Simulation summary

Calculations on InPd₆V in #123 (at 2.5 GPa) with rVV10 yield a total magnetic moment per atom of 0.06 μB per atom. Calculations on chalcopyrite ZnGeAs2 in I-42d (+1.6% uniaxial strain along [100]) with HSE06 yield a computed min. direct gap of 0.950 eV, a strain energy E_s of 1.390 meV per atom and a uniaxial normal stress (compression negative) of 1.301 GPa. In experiments on unstrained ZnGeAs2 (chalcopyrite, I-42d), the band gap is 1.15 eV (at Γ). With r2SCAN+rVV10, we obtain for Ni₂SSe₂ in #166 an average DOS within approximately ±0.2 eV of the Fermi level of 0.620 states/eV per atom. With HISS, we obtain for Sn₄SSe₆Te in #156 (+4.5% uniaxial strain along [11-20], other dimensions held) a computed E_gap of 0.00 eV. Calculations on PtFe₃ in #10 with PBEsol yield a ΔH_f of -0.02 eV per atom. Calculations on PdPt₂Ta in #59 with vdW-DF-C09 yield an average DOS within approximately ±0.2 eV of the Fermi level of 0.431 states/eV per atom. With r2SCAN+D3(BJ), we obtain for CF2OS in P21/c (-2.25% biaxial strain in the (010) plane, other dimensions held) a strain energy E_s of 1.310 meV per atom and an avg. in-plane stress (+ = tension) of -0.669 GPa. With PBEsol, we obtain for Sc₂TlRbSe₄ in #187 an atomic volume of 25.7 Å3/atom. Calculations on IrCr₂ in #227 (-0.5% biaxial strain in the (001) plane) with TM yield an atomic volume of 12.0 Å3/atom. Calculations on MgCd₃S₃Te in #38 with HSE06 yield a computed min. direct gap of 0.458 eV. Calculations on Zn₃Hg₂Se₂STe₂ in #1 (P1 order with 54% unlike pairs) with SevenNet-l3i5 (machine-learned potential) yield a ΔH_f of -0.42 eV per atom. With DD-r2SCANH, we obtain for CBrN in #59 (+1.6% biaxial strain in the (010) plane, other dimensions held) a computed min. direct gap of 8.815 eV. With HSE06, we obtain for TaMnSe₃ in #11 a computed E_gap of 0.00 eV. With PET-OMat-S+D3(BJ) (machine-learned potential), we obtain for Ge₂Sn₃S₆Se₄ in #156 a lowest optical-branch frequency at the BZ center (negative for an imaginary mode) of 14.99 cm⁻¹. Calculations on In₆CN₂ in #12 with PBEsol yield an average DOS within approximately ±0.2 eV of the Fermi level of 0.233 states/eV per atom. With BEEF-vdW, we obtain for CuPd₇ in #225 a bulk modulus K of 142 GPa. Calculations on Ge₃SeTe₂ in #59 (+2% biaxial strain in the (100) plane) with MACE-MPA-0 (machine-learned potential) yield an atomic volume of 26.8 Å3/atom. Calculations on CSe2 in Pnma with rVV10 yield a computed E_gap of 1.69 eV. With GW (G0W0@HSE06), we obtain for Sb₂SnTeSe₄ in #1 a computed E_gap of 1.76 eV. With PBEsol, we obtain for ZrTiCN in #123 a ΔH_f of -1.43 eV per atom. With PBEsol, we obtain for La₂Cs₂OSe₃ in #156 a hole effective mass m_h* harmonically averaged over directions of 1.008 m_e. Calculations on infinite-layer CuCaO₂ (+1.8% shear strain between [001] and [100]) with LAK yield an average DOS within approximately ±0.2 eV of the Fermi level of 0.181 states/eV per atom, a mean Fermi velocity ⟨v_F⟩ of 6.589 10⁵ m/s, a strain energy E_s of 0.422 meV per atom and a σ_shear of 0.649 GPa. Calculations on Cd₂NiC₁₀N₄O₈H₁₄Cl₄ in #2 with DSH (remark: doubtful: the run may have ended in a false, metastable or unconverged electronic or spin state) yield a computed min. direct gap of 6.208 eV and a maximum local spin moment of 0.030 Bohr magnetons. Calculations on Al₂GaIn₃PN₅ in #8 with PET-MAD-S 1.6 (machine-learned potential) yield a lowest optical-branch frequency at the BZ center (negative for an imaginary mode) of 64.11 cm⁻¹.